First-principles data

Within GGA-PBEsol, Zn₃SnS₄ (I4̄2m, tetragonal) is found to have an E_form of -0.59 eV atom⁻¹.

RhAsSe (P2₁3, cubic) was studied in GGA-PBEsol, where its E_form equals -0.62 eV atom⁻¹.

Within HSE, FeIr3 (P63/mmc) (remark: not the ground state) is found to have an E_form of -0.12 eV atom⁻¹.

ordered Sr₀.₂₅Ca₀.₇₅S (R3̄m, rhombohedral) was studied in LDA, where its E_form equals -2.52 eV atom⁻¹.

InAl3AsSb3 (Pm) was studied in r²SCAN, where its E_form equals -0.30 eV atom⁻¹.

TaTiC₂ (Pmmn, orthorhombic) was studied in r²SCAN, where its E_form equals -0.94 eV atom⁻¹.

HfPtNiAl (F4̄3m, cubic) was studied in GGA-PBEsol, where its E_form equals -0.83 eV atom⁻¹.

Ba₄Hf₃O₁₀ (I4/mmm, tetragonal) was studied in MACE-MPA-0+D3(BJ) (machine-learned potential), where its E_form equals -3.53 eV atom⁻¹.

FeGaPb (F4̄3m, cubic) was studied in GGA-PBEsol (remark: not the ground state), where its E_form equals 0.35 eV atom⁻¹.

Within GGA-PBEsol, Cr₂RuIr₅ (I4/mmm, tetragonal) is found to have an E_form of -0.18 eV atom⁻¹.

Zr2SiGe (Pmn21) was studied in r²SCAN, where its E_form equals -0.92 eV atom⁻¹.

Within AM05, La2Zn3Ge (Pmm2) is found to have an E_form of -0.48 eV atom⁻¹.

Within r²SCAN, Mg2TiTaN4 (P2/m) is found to have an E_form of -1.44 eV atom⁻¹.

Y₅Pb₂O₁₂ (C2/m, monoclinic) was studied in r²SCAN, where its E_form equals -2.77 eV atom⁻¹.

ordered Mg₀.₅Hg₀.₅S (I4̄2d, tetragonal) was studied in r²SCAN, where its E_form equals -0.94 eV atom⁻¹.

In₄GaSb₃Te₃ (Pmm2, orthorhombic) was studied in GGA-PBEsol, where its E_form equals -0.15 eV atom⁻¹.

Ba₃CoO₆ (C2/m, monoclinic) was studied in r²SCAN+rVV10, where its E_form equals -2.11 eV atom⁻¹.

Within r²SCAN+SOC, YLu3Zr2P6 (Amm2) is found to have an E_form of -1.72 eV atom⁻¹.

Within r²SCAN+rVV10, CaPb3Te2Br4 (Pm) is found to have an E_form of -1.26 eV atom⁻¹.

SrPdCuGe2 (I-4m2) was studied in r²SCAN, where its E_form equals -0.56 eV atom⁻¹.

AgInSn (R3̄m, rhombohedral) was studied in AM05 (remark: doubtful: it includes the strain energy of another functional's geometry), where its E_form equals 0.05 eV atom⁻¹.

RbKAgAs (P21/m) was studied in r²SCAN+rVV10, where its E_form equals -0.47 eV atom⁻¹.

MgTiIrPt (I4̄m2, tetragonal) was studied in r²SCAN+SOC, where its E_form equals -0.87 eV atom⁻¹.

Within LDA, GaAlTeSSe (P1, triclinic) (remark: doubtful: it includes the strain energy of another functional's geometry) is found to have an E_form of -0.61 eV atom⁻¹.

Within MS-PBEl, MgNi2In (P63/mmc) is found to have an E_form of -0.15 eV atom⁻¹.

Within OFR2, Ta₃Mo₃Pt₂ (R32, rhombohedral) is found to have an E_form of -0.31 eV atom⁻¹.

ordered CsI₂.₅Cl₀.₅ (R3̄m, rhombohedral) was studied in r²SCAN, where its E_form equals -1.08 eV atom⁻¹.

Within LDA, Y2AlInI8 (P-1) is found to have an E_form of -1.38 eV atom⁻¹.

Within MS1, BaSrMg₂SeS₃ (Pmm2, orthorhombic) is found to have an E_form of -1.85 eV atom⁻¹.

La2Se3 (P21/m) was studied in vdW-DF3-opt1 (remark: doubtful: it includes the strain energy of another functional's geometry), where its E_form equals -1.99 eV atom⁻¹. As measured, La2Se3 (I-43d) has a formation enthalpy of -933.5 kJ/mol, or -1.935 eV/atom.

SrCaHgF₆ (Imm2, orthorhombic) was studied in TM, where its E_form equals -3.20 eV atom⁻¹.

Li₃NbSe₃Te (R3m, rhombohedral) was studied in GGA-PBEsol, where its E_form equals -0.87 eV atom⁻¹.